First-principles data

When Ce(CO3)F (cerium fluorocarbonate) [No. 190] is calculated with r2SCAN+U, the mean atoms-in-molecules (AIM) charge on Ce is 2.34 e, the mean atoms-in-molecules (AIM) charge on C is 2.39 e, the mean atoms-in-molecules (AIM) charge on O is -1.31 e and the mean atoms-in-molecules (AIM) charge on F is -0.79 e. When MgTi2O4 [P1] is calculated with r2SCAN+U, the volume magnetization μ_0M is 0.30 T. We ran r²SCAN on NaO8S2Sb [No. 12] and found that its mean atoms-in-molecules (AIM) charge on Na is 0.91 e, its mean atoms-in-molecules (AIM) charge on Sb is 2.18 e, its mean atoms-in-molecules (AIM) charge on S is 4.06 e and its mean atoms-in-molecules (AIM) charge on O is -1.40 e. When C11H24BrNO2 [P-1] is calculated with r2SCAN+rVV10, the convex hull distance ΔE_hull is 102 meV atom⁻¹, the E_coh per atom is 4.21 eV/atom and the density is 1.42 g/cm³. We ran r2SCAN+U on Cr2F8Mn [No. 121] and found that its volume magnetization μ_0M is 1.04 T. We ran r2SCAN+rVV10 shifted to the HSE06 gap on Cl6CsCuLa [No. 5] and found that its n(0) is 1.69, its electronic contribution to the dielectric constant is 2.84, its index of refraction n for 589 nm light is 1.72, its long-wavelength birefringence is 0.110, its birefringence value (Δn) at λ = 589 nm is 0.130 and its Abbe number is 24. When L21 Co2CrSi is calculated with r²SCAN, the volume magnetization μ_0M is 1.07 T and the P(E_F) is 100 %. When Bi2FeO8Sb [No. 65] is calculated with r2SCAN+U, the elastic constant C11 is 334 GPa, the elastic constant C12 is 13.6 GPa, the elastic constant C13 is 169 GPa, the elastic constant C22 is 331 GPa, the elastic constant C23 is 80.3 GPa and the elastic constant C33 is 303 GPa. When AlSr2Zn [No. 38] is calculated with r²SCAN, the dip position in the reflection spectrum is 530 nm and the dip reflectivity R_dip is 39 %. We ran r2SCAN+rVV10 on Ba6S4Te [No. 63] and found that its Bader volume averaged over Ba sites is 30.9 Å^3, its Bader volume averaged over Te sites is 56.7 Å^3 and its Bader volume averaged over S sites is 37.1 Å^3. We ran r²SCAN on LaMn2Ni3 [P6/mmm] and found that its mean atoms-in-molecules (AIM) charge on La is 1.39 e, its mean atoms-in-molecules (AIM) charge on Mn is 0.28 e and its mean atoms-in-molecules (AIM) charge on Ni is -0.65 e. When Al8Co4Hf [No. 139] is calculated with r²SCAN, the imaginary part of the interband dielectric function at 0.5 eV is 115, the imaginary part of the interband dielectric function at 0.75 eV is 64, the imaginary part of the interband dielectric function at 1 eV is 36, the imaginary part of the interband dielectric function at 1.25 eV is 23, the imaginary part of the interband dielectric function at 1.5 eV is 17 and the imaginary part of the interband dielectric function at 2 eV is 12. When Cu12VAs3S16 [R3c] is calculated with r²SCAN, the electric field gradient V_zz at V is -0.82 ×10²¹ V/m², the vanadium electric field gradient (EFG) asymmetry parameter is 0.00, the magnitude of C_Q(V) is 1.03 MHz, the highest V NQR frequency is 0.220 MHz, the electric field gradient V_zz at As is -3.56 ×10²¹ V/m² and the arsenic electric field gradient (EFG) asymmetry parameter is 0.12. When RhZnGa [Pmmm] is calculated with r²SCAN, the N(E_F) is 0.27 per eV per atom. We ran r²SCAN on Ce3NpO8 [No. 166] and found that its volume magnetization μ_0M is 0.22 T. We ran r²SCAN on AgAs2CuSr [No. 129] and found that its 3d-projected electron count per Cu site in the occupied bands is 9.8, its E_F-referenced center of mass of the occupied Cu 3d partial DOS is -2.81 eV, its 4d-projected electron count per Ag site in the occupied bands is 9.8, its E_F-referenced center of mass of the occupied Ag 4d partial DOS is -5.33 eV, its 4s-projected electron count per As site in the occupied bands is 1.8 and its E_F-referenced center of mass of the occupied As 4s partial DOS is -11.04 eV. We ran r²SCAN on La2O [No. 123] and found that its unscreened Drude plasma energy is 5.30 eV, its lowest of the three principal unscreened plasma energies is 5.23 eV, its lowest plasmon frequency is 12.20 eV, its LSPR quality factor −ε′/ε″ (λ = 633 nm) is 1.1, its solar energy absorption of an opaque layer is 28 % and its daylight transmission at 10 nm thickness is 35 %. When BaBi2S4 [Cmcm] is calculated with r2SCAN+rVV10, the Bader volume averaged over Ba sites is 26.5 Å^3, the Bader volume averaged over Bi sites is 21.9 Å^3 and the Bader volume averaged over S sites is 30.0 Å^3. Experiment gives U3Si (I4/mcm) a density of 15.58 g/cm³ (ε, body-centred tetragonal, theoretical density). When tetragonal triuranium silicide is calculated with r²SCAN, the density is 16.2 g/cm³. When AuBi4Te7 [No. 164] is calculated with r2SCAN+rVV10, the σ_abs/V for a small spherical nanoparticle in water at λ = 400–700 nm is 6.7 μm²/μm³ and the σ_abs/V for a small spherical nanoparticle in water at λ = 700–1350 nm is 1.8 μm²/μm³. When B4Cr3Mo3 [No. 38] is calculated with r²SCAN, the mean atoms-in-molecules (AIM) charge on Mo is 0.67 e, the mean atoms-in-molecules (AIM) charge on Cr is 0.67 e and the mean atoms-in-molecules (AIM) charge on B is -1.00 e. When Tl6PbCl8 [R-3] is calculated with r2SCAN+rVV10 shifted to the HSE06 gap, the n_⊥c (λ = 589 nm) is 2.18 and the refractive index n_c at 589 nm is 2.19. We ran r²SCAN on MgO6Pb2U [No. 14] and found that its 5f-projected electron count per U site in the occupied bands is 2.5, its centroid of the occupied U 5f PDOS (E_VBM = 0) is -2.39 eV, its 2p-projected electron count per O site in the occupied bands is 4.8 and its centroid of the occupied O 2p PDOS (E_VBM = 0) is -2.58 eV. We ran r2SCAN+rVV10 on SiTe [Cm] and found that its hole mass 8° off the c-axis is 0.20 mₑ, its hole eff. mass (8° from bc-plane normal) is 1.1 mₑ and its b-axis hole effective mass is 3.8 mₑ.